First-principles data

crystal  system  theory  surface energy σ [J/m²]
ThCr2Si2-type Co₂Si₂Sr(001) surface  alternative slab cut, spin polarization off  r2SCAN  1.22